{"formula": "slab model of the monoclinic Hf0.5Zr0.5O2 (110) surface (P21/c, free-standing, 8 cation layers)", "case": "Hf and Zr in alternate planes, with 3 H2O taken up on each face per 38 Å² cell", "xc": "r²SCAN+rVV10", "remark": "not checked against measurements; sensitive to the arrangement of H", "average Bader charge per cation in cation layer 7 from the higher-E_vac surface [e]": 2.67, "average Bader charge per cation in cation layer 8 from the higher-E_vac surface [e]": 2.68}
{"formula": "unsupported (111) nanosheet comprising 8 cationic layers of orthorhombic Pca21-ZrO2", "case": "polar axis c, bare", "xc": "r²SCAN+rVV10", "remark": "not checked against measurements", "mean QTAIM charge of the cations in cation plane 7 from the surface at the positive end of the polarization [e]": 2.69, "mean QTAIM charge of the cations in cation plane 8 from the surface at the positive end of the polarization [e]": 2.65}
{"formula": "unsupported (011) nanosheet comprising 8 cationic layers of orthorhombic Pca21-HfO2", "case": "polar axis c, 1×2 cell, with 1 × (OH⁻ added on the positive face and H⁺ added on the negative face) per 74 Å² cell", "xc": "r²SCAN+rVV10", "remark": "not checked against measurements", "mean QTAIM charge of the cations in cation plane 7 from the surface at the positive end of the polarization [e]": 2.66, "mean QTAIM charge of the cations in cation plane 8 from the surface at the positive end of the polarization [e]": 2.60}